DFT results

1. Al₅Mo in R-3c: DFT-r2SCAN (remark: not checked against measurements) contribution of open sheets to the total Fermi surface area 97 %, Se,closed/SFS (area ratio, closed electron pockets to total Fermi surface) 3 %
2. Cr3Si-type triniobium aluminide: DFT-r2SCAN (remark: not checked against measurements; the lattice has imaginary phonons at 295 K in one or more functionals) contribution of open sheets to the total Fermi surface area 37 %, Se,closed/SFS (area ratio, closed electron pockets to total Fermi surface) 54 %, Sh,closed/SFS (area ratio, closed hole pockets to total Fermi surface) 8 %
3. A15 Mo₃Ge: DFT-r2SCAN (remark: not checked against measurements) contribution of open sheets to the total Fermi surface area 75 %, Sh,closed/SFS (area ratio, closed hole pockets to total Fermi surface) 18 %, Se,closed/SFS (area ratio, closed electron pockets to total Fermi surface) 6 %
4. Sm-type lithium metal: DFT-r2SCAN (remark: not checked against measurements) contribution of open sheets to the total Fermi surface area 75 %, Se,closed/SFS (area ratio, closed electron pockets to total Fermi surface) 26 %